DFT results

At the r2SCAN level, Rb2RhTe3O12 in R-3m shows a rubidium 4p occupation number per atom of 6.0, a centre of gravity of the occupied Rb 4p states with respect to the top of the valence band of -9.52 eV, a rhodium 4d occupation number per atom of 6.9, a centre of gravity of the occupied Rh 4d states with respect to the top of the valence band of -3.41 eV, a tellurium 5s occupation number per atom of 0.7 and a centre of gravity of the occupied Te 5s states with respect to the top of the valence band of -10.96 eV.